First-principles data

Crystal; Space group; Method; Density of states at the Fermi level with spin-orbit coupling [per eV per atom]; Cohesive energy with SOC [eV/atom]
La2Pt3Si5; Ibam; r2SCAN meta-GGA; 0.26; 5.69